First-principles data

| formula | system | method | remark | binding energy (positive if bound) relative to interstitial F 4.9 Å into the GaN (Fermi level at the VBM of GaN) [eV] |
|---|---|---|---|---|
| Ga dangling bond (backed by three N) with added F near the interface of SiO2 on the polar faces of GaN | d = 0.7 Å into GaN, interface 1: Ga-polar GaN(0001)/SiO$_{2}$ | hybrid DFT (HSE06) | one site in one model; the site was built around H, so may be tight; a lower structure may be missing; an unsure charge correction; not checked against measurements | -0.27 |